Computed values

formula, space group, case, theory, average isomer shift relative to Ir metal [mm/s]
Y2MgIr4Ga3, P-4m2, 193Ir Mössbauer spectrum, r2SCAN, 0.60
Sr2Ir2CuSi3, "Amm2, orthorhombic", 193Ir Mössbauer parameters, r2SCAN, -0.10
Mg5Ir4Sn, "C2/m, monoclinic", 193Ir Mössbauer parameters, r2SCAN, -0.41
Sc2Ir5Sn, Pbam, 193Ir Mössbauer spectrum, r2SCAN, 0.19
Sc6RuIr5, Cmmm, 193Ir Mössbauer spectrum, r2SCAN, 1.14
HfTa2Ir9, "P4/mmm, tetragonal", 193Ir Mössbauer parameters, r2SCAN, 0.50
Nb4Ir5Ga, "Pmmm, orthorhombic", 193Ir Mössbauer parameters, r2SCAN, 0.80
Co2Ir, "Cm, monoclinic", 193Ir Mössbauer parameters, r2SCAN, 0.84